DFT results

| crystal | system | functional | remark | vacuum level at the polarization's positive face minus that at its negative face [eV] |
|---|---|---|---|---|
| polar o-phase (Pca21) HfO2 (111) film with 5 layers of metal ions and vacuum on both sides | 45 Å² surface cell with 4 O chemisorbed on each side in a peroxide configuration, polar along [001] | r²SCAN on r²SCAN+rVV10 geometries | not checked against measurements; the relaxation didn't fully converge; unsure, as the film's gap is nearly or fully closed in r2SCAN+rVV10; without spin, though a triplet is lower in r2SCAN+rVV10 | 0.58 |
| polar o-phase (Pca21) Hf0.5Zr0.5O2 (111) film with 10 layers of metal ions and vacuum on both sides | spontaneous polarization along c, Hf/Zr/Hf/Zr plane sequence, 1 OH⁻/45 Å² added to the + face, 1 H⁺/45 Å² to the − face | PBEsol on r²SCAN+rVV10 geometries | not checked against measurements; sensitive to the arrangement of H | 0.84 |
| polar o-phase (Pca21) ZrO2 (011) film with 8 layers of metal ions and vacuum on both sides | polar axis [001], NH occupying surface O sites at a coverage of 3 per 38 Å² on each face | HSE06 on r²SCAN+rVV10 geometries | not checked against measurements; sensitive to the arrangement of H | -0.52 |
| isolated ZnO(0001) slab of 6 cation planes built from the P6_3mc wurtzite phase | 2×2 slab, positive and negative faces covered with NH2⁻ and H⁺, respectively, at 3 per 36 Å² each | r²SCAN on r²SCAN+rVV10 geometries | not checked against measurements; the relaxation didn't fully converge; unsure, as the film's gap is nearly or fully closed in r2SCAN+rVV10; sensitive to the arrangement of H | 2.57 |